Computed values

| compound | system | theory | remark | result |
|---|---|---|---|---|
| bare (-111)-oriented monoclinic HfO2 surface | ordered monolayer of the sulfonic acid C4H10O3S (R-SO3H → RSO3* + H*, R = butyl, H* on a surface anion), 2.29 molecules per nm², 1 per cell | rev-vdW-DF2 | this kind of calculation missed its lab check; such tilts were far too large | chain tilt angle from the surface normal 94 degrees |
| (101) surface of α-cristobalite SiO2 with 4.9 Q³ silanols/nm² | band of the umbrella of CH3 bonded to O (2 modes per cell) at the reacting site after the step O-Hf(OMe)3* → O-HfH(OMe)2* + H2C=O (earlier: Hf(OMe)4 monomer binds at O-H and loses OMe as MeOH), 1.6 nm² cell | PBEsol | not checked against measurements; another conformer than in r2SCAN+rVV10; the product may have lower forms | IR intensity per cell with the field normal to the surface 3.2 km/mol |